1. Al substituting for Si near the Si3N4/Al0.25Ga0.75N interfaces on both polar faces, 0.8 Å into the amorphous Si3N4 from interface 2, the N face, (000-1), of Al0.25Ga0.75N against Si3N4, at a site bonded to 4 N: TASK (remark: one site in one model; one charge is only metastable; the glass itself may hold the carrier; the same calculation in HSE06 missed its lab check) transition level above valence band of Al0.25Ga0.75N (0/-1) 0.57 eV